DFT results

## Ga2Te5 [I4/m]
HSE06 with spin-orbit coupling results
Eg,dir − Eg (HSE06+SOC): 0.04 eV
HSE06 band gap reduction due to spin-orbit coupling: 0.08 eV